Calculated properties

| Formula | Space group | Functional | Remark | Result |
|---|---|---|---|---|
| Rb2Cu2ThTe4 | C2/m | r²SCAN+rVV10 shifted to the HSE06 gap | - | refractive index at 589 nm approximately along c* 2.80; refractive index at 589 nm for light polarized along b 3.23; refractive index for 589 nm light polarised at an angle of 5° to the a-axis 3.38 |
| ScMg2In | P4/mmm | r2SCAN | - | volume 22 Å^3/atom |
| Mg4Pt2AlSi | P-6m2 | r2SCAN | - | elastic shear modulus 67.2 GPa; modulus of elasticity in tension 166 GPa; ν 0.23; density 6.52 g/cm³; B 99.3 GPa; A^U 0.21 |
| Rb6TiF12 | R-3 | r2SCAN | - | volume 22 Å^3/atom |
| In(NH3)(NH2)F2 | P21/c | HSE06 | - | calculated direct gap Eg^dir 5.32 eV; calculated band gap including spin-orbit coupling 5.32 eV |
| Au2O(TeO3)2 | Pba2 | r²SCAN+rVV10 | - | NN Te–O separation 1.89 angstrom; NN Au–O separation 1.97 angstrom |
| HfAu4 | I4/m | r2SCAN | - | plasma frequency 3.73 eV; root mean square (RMS) electron velocity on the Fermi surface 6.29 ×10⁵ m/s; ρλ 25.8 ×10⁻¹⁶ Ω m²; minimum unscreened plasma frequency 3.54 eV; maximum plasma frequency 4.08 eV; figure of merit ρλ along the optimal transport axis 21.1 ×10⁻¹⁶ Ω m² |
| AgInSbSe4 | Imma | r²SCAN+rVV10 | - | formation energy per atom -0.4 eV/atom |
| Ca3VN3 | Cmcm | r²SCAN + spin-orbit coupling | - | valence-band spin splitting Δv 0.00 meV; valence-band spin-splitting constant 0.00 eV Å; CB spin splitting 0.00 meV; coefficient α of the linear-in-k spin splitting in the conduction band 0.00 eV Å |
| Hf2FeIr | P4/mmm | r2SCAN | - | density of states at the Fermi energy 0.44 per eV per atom |
| orthorhombic cesium lead bromide | - | r²SCAN shifted to the HSE06 gap + spin-orbit coupling | - | long-wavelength refractive index 2.03; electronic part of the relative permittivity (εel) 4.13; refractive index at 589 nm 2.13; long-wavelength refractive-index anisotropy 0.063; 589 nm birefringence 0.078; Abbe number (νd) 13 |
| Pd2GeO6 | C2/m | r²SCAN+rVV10 | - | incompressibility 86 GPa |
| Sc4Sb2AsTe | P2/m | r2SCAN | - | worst-axis ρ0λ 26.6 ×10⁻¹⁶ Ω m² |
| Sc12ZnIn3 | P4/mmm | r2SCAN | - | magnetic moment at the Zn site -0.05 μB |
| Al2SbO6 | P42/mnm | r2SCAN | - | density of states at the Fermi energy 0.41 per eV per atom |
| KCdPO4 | Cmcm | r2SCAN | - | calculated Eg 3.2 eV |
| TiNbAu4 | P4/mmm | r2SCAN | - | per-atom electron population of the occupied Ti(3d) states 2.9; occupied Ti 3d band center relative to the Fermi level -1.98 eV; per-atom electron population of the occupied Nb(4d) states 4.3; occupied Nb 4d band center relative to the Fermi level -2.35 eV; per-atom electron population of the occupied Au(5d) states 9.6; occupied Au 5d band center relative to the Fermi level -4.90 eV |
| BaLaFe2O6 | Fm-3m | r²SCAN+U | - | per-atom electron population of the occupied Ba(5p) states 5.9; occupied Ba 5p band center relative to the Fermi level -10.71 eV; per-atom electron population of the occupied La(5d) states 1.1; occupied La 5d band center relative to the Fermi level -3.47 eV; per-atom electron population of the occupied La(4f) states 0.2; occupied La 4f band center relative to the Fermi level -2.56 eV |
| CaMg2Al2N4 | Cm | r2SCAN | - | stiffness matrix element C44 77.2 GPa; stiffness matrix element C55 104 GPa; stiffness matrix element C66 75.9 GPa; stiffness matrix element C15 15.5 GPa; stiffness matrix element C25 -16.7 GPa; stiffness matrix element C35 -24.2 GPa |
| BaSr2MnO5 | I4/mcm | r²SCAN+U shifted to the HSE06 gap | - | long-wavelength refractive index 2.01; electronic part of the relative permittivity (εel) 4.02; refractive index at 589 nm 2.10; long-wavelength refractive-index anisotropy 0.116; 589 nm birefringence 0.140; Abbe number (νd) 9.1 |
| Li4B9S9 | P-1 | r²SCAN shifted to the HSE06 gap | - | direct absorption edge (α = 1 μm⁻¹) 3.83 eV; calculated offset of the absorption onset above the band gap 0.17 eV; direct absorption edge (α = 10 μm⁻¹) 4.48 eV; absorption coefficient at 589 nm from direct transitions 0.00 per μm; theoretical maximum power conversion efficiency of a 0.5 μm thick solar cell from direct absorption 0.3 % |
| Sr2Mg2Ga | C2/c | r2SCAN | - | incompressibility 28 GPa |
| Tl2SrV2O7 | R32 | r2SCAN | - | energy above the ground-state hull 40 meV per atom; cohesive energy per atom 5.30 eV/atom; density 5.44 g/cm³; DFT+SOC formation energy -2.336 eV/atom |
| TbCoSn2 | P-1 | r2SCAN | 4f levels left out | calculated band gap including spin-orbit coupling 0.00 eV |